DFT results

KTl₂Br₃ (C2/m, monoclinic), Cl-for-Br substitution (site 2 of 2), on 1 of 15 sublattice sites by LDA (remark: doubtful: it includes the strain energy of another functional's geometry) => substitution energy E_sub -0.17 eV